Computed values

PET-MAD-S 1.6 (machine-learned potential) run on Cd8Se7Te (Pm), neutral Te-on-Se antisite (site 2 of 5), 32-atom cell, from the pure elements finished: formation energy = 0.42 eV
PBEsol run on tetragonal Pd1 Ta8 (I4/mmm, No. 139), (100)-oriented surface, d_slab = 14.4 Å finished: surface energy = 3.38 J/m2
PET-OMAD-S (machine-learned potential) run on trigonal La2 Pt6 Zn1 (P-3m1, No. 164) finished: shear modulus (Hill average) = 36.95 GPa, Young's modulus (Hill average) = 102.3 GPa, elastic constant C11 = 239.6 GPa, elastic constant C12 = 107.2 GPa, elastic constant C13 = 109.8 GPa, elastic constant C33 = 196.3 GPa
r2SCAN run on hexagonal Al5 Co2 (P63/mmc, No. 194), tin at the cobalt position (SnCo) (12-fold site), site fraction 1/8 finished: density of states within about 0.4 eV of the Fermi level = 0.353 states/eV per atom
rev-vdW-DF2 run on Ag5Al (P-3m1), (11-20) surface, 8.7 Å film finished: work function = 4.49 eV
LDA run on orthorhombic La2 S1 Se2 (Cmcm, No. 63) finished: formation energy = -2.10 eV/atom
HISS run on ICl (Cm) finished: calculated widest gap near the Fermi level = 3.326 eV, calculated gap between filled and empty levels = 3.326 eV
PET-OMat-S (machine-learned potential) run on tetragonal Al3 Rh1 Ru2 (P4/mmm, No. 123), (110)-oriented surface, d_slab = 4.2 Å finished: surface energy = 2.16 J/m2
HSE06 run on MgTl2SiSe4 (I-42m) finished: calculated band gap = 1.24 eV
r2SCAN+rVV10 run on tetragonal Mg1 Ni1 Pt2 (P4/mmm, No. 123), neutral oxygen at an interstitial site (O_i), 32-atom simulation cell, with respect to the elemental phases (remark: doubtful: it includes the strain energy of another functional's geometry) finished: formation energy = 1.69 eV
PBEsol run on tetragonal Ni1 Pd1 Sb2 Sr1 (P4/nmm, No. 129) finished: density of states within about 0.4 eV of the Fermi level = 0.543 states/eV per atom
rev-vdW-DF2 run on cubic As1 Cr3 (Pm-3n, No. 223), neutral hydrogen at an interstitial site (H_i), 32-atom simulation cell, with respect to the elemental phases (remark: doubtful: it includes the strain energy of another functional's geometry) finished: formation energy = 0.97 eV
SCAN+rVV10 run on orthorhombic K2HN3C3O3 (Cmcm, No. 63), arsenic at the carbon position (AsC) (site 2 of 2), site fraction 1/6 finished: net spin moment of the cell = 1 μB, largest spin moment on one atom = 0.220 μB
r2SCAN+D3(BJ) run on orthorhombic Hf2 Mo1 Si2 Ta1 (Pmc21, No. 26), niobium at the tantalum position (NbTa), site fraction 1/4 finished: substitution energy = -0.02 eV
r2SCAN run on rhombohedral Ge4 S6 Se1 Te1 (R3m, No. 160) finished: density of states within about 0.4 eV of the Fermi level = 0.242 states/eV per atom
PBEsol run on cubic Ru1 V3 (Fm-3m, No. 225), (110)-oriented surface, d_slab = 10.4 Å finished: density of states within about 0.2 eV of the Fermi level = 0.998 states/eV per atom
mTASK run on HfWS4 (P21), (100) surface, 11.3 Å film finished: electron affinity = 4.65 eV
PBEsol run on tetragonal Al3 Mo1 Ru4 (P4/mmm, No. 123), neutral molybdenum vacancy (VMo), cell size N_atoms = 32 finished: density of states within about 0.4 eV of the Fermi level = 0.652 states/eV per atom
AM05 run on tetragonal Bi1 Pt2 Y2 (P4/mbm, No. 127), (100)-oriented surface, d_slab = 7.9 Å (remark: doubtful) finished: density of states within about 0.2 eV of the Fermi level = 0.390 states/eV per atom
r2SCAN run on AgIn5S4Se4 (P-42m), neutral In vacancy (next to 4 S), 28-atom cell, from the pure elements finished: formation energy = 4.29 eV
optB88-vdW run on monoclinic Ba2 Bi1 Cu2 S5 (C2/m, No. 12), (010)-oriented surface, d_slab = 6.0 Å finished: work function = 4.29 eV
PET-OMAD-S (machine-learned potential) run on orthorhombic Mg5 Ta2 Zr2 (Immm, No. 71) finished: formation energy = 0.14 eV/atom
r2SCAN run on cubic Ba1 Ge12 Pt4 (Im-3, No. 204), silver at the platinum position (AgPt), site fraction 1/8 finished: substitution energy = 1.87 eV
PBEsol run on rhombohedral Al3 Ga2 Zn3 (R-3m, No. 166) finished: formation energy = 0.03 eV/atom
r2SCAN run on L12 TiAl3 (Pm-3m, No. 221), tungsten at the titanium position (WTi), 12.5% W-doped finished: density of states within about 0.4 eV of the Fermi level = 0.545 states/eV per atom
r2SCAN+D3(BJ) run on monoclinic Al2 Ga1 P3 (Pm, No. 6), silicon at the phosphorus position (SiP) (site 4 of 6), site fraction 1/12 finished: substitution energy = 2.34 eV
r2SCAN+D3(BJ) run on tetragonal Ge1 S2 (P42/nmc, No. 137), scandium at the germanium position (ScGe), site fraction 1/8 (remark: doubtful: the moment doesn't fit the electron count, so bands are partly filled on this k-mesh) finished: net spin moment of the cell = 0.777 μB, largest spin moment on one atom = 0.100 μB
HLE17 run on orthorhombic Ca3 Ga1 In1 (Cmcm, No. 63), (001)-oriented surface, d_slab = 10.5 Å finished: work function = 3.29 eV
HSE06 run on TaVO5 (Pnma), Cr substituting for V, 1 in 4 finished: calculated gap between filled and empty levels = 1.907 eV, net spin moment of the cell = 1 μB, largest spin moment on one atom = 0.813 μB
HISS run on monoclinic Ga3 La1 Zn1 (P21/m, No. 11), (001)-oriented surface, d_slab = 11.4 Å (remark: doubtful: it includes the strain energy of another functional's geometry) finished: surface energy = 0.94 J/m2
PBEsol run on rhombohedral Cd2 Hg1 O3 (R-3m, No. 166) finished: volume = 14.9 Å³/atom
HSEsol run on trigonal Co8 Nb1 Ta2 W1 (P3m1, No. 156) finished: density of states within about 0.4 eV of the Fermi level = 0.543 states/eV per atom, spin polarisation near the Fermi level = -9.29 %, largest spin moment on one atom = 2.165 μB